Simulation summary

Compound	Symmetry	System	Theory	Remark	Surface energy [J/m2]
zinc-blende CuCl	F-43m	(210) surface	r2SCAN meta-GGA	perhaps lowered by a distortion	0.13
InAuSe$_2$	P4$_2$/m, #84	(1 0 0) surface plane	r2SCAN meta-GGA	may be polar	0.53
NiCoB	Ima2, #46	(2 1 1) surface plane	r2SCAN meta-GGA	-	2.57
OsMn$_2$Tc	P4/mmm, #123	(0 0 1) surface plane	r2SCAN meta-GGA	-	2.64
AlMnTa	Imma, #74	(1 2 1) surface plane	r2SCAN meta-GGA	-	2.44
OsCuO$_3$	R$\bar{3}$c, #167	(10$\bar{1}$4) surface plane	r2SCAN meta-GGA	-	1.13
VNb$_{16}$TiCr$_2$O$_{14}$	P4/mmm, #123	(1 1 0) surface plane, without spin polarization	DFT (PBEsol)	-	1.92
Cr$_3$Ca$_5$O$_{13}$	P6$_3$/m, #176	(10$\bar{1}$2) surface plane	r2SCAN meta-GGA	-	0.63